an O vacancy with added 2 H near the interface of amorphous Al2O3 on amorphous InGaZn4O7, 5.2 Å into the amorphous Al2O3 from interface 1 by DFT-r2SCAN (remark: one site in one model; shallow levels aren't counted; the passivant doesn't stay bonded at the defect; includes a wider rearrangement of the stack) → charge state stable throughout the band gap of amorphous InGaZn4O7 4 e